Simulation summary

Formula, Case, Method, Principal ¹⁴N hyperfine value (smallest in size) [MHz], Principal ¹⁴N hyperfine value (middle in size) [MHz], Principal ¹⁴N hyperfine value (largest in size) [MHz], Core-polarization part of the isotropic ¹⁴N hyperfine coupling [MHz]
2H-AlN, "yttrium replacing aluminum adjacent to a missing aluminum atom, charge -1, spin 1, about Cs symmetry, nucleus: N with 2 Al at 1.78 to 1.79 Å and 1 Y at 2.10 Å, 3.16 Å from the atom with the most spin", HSE06, 5.41, 6.12, 21.5, -5.49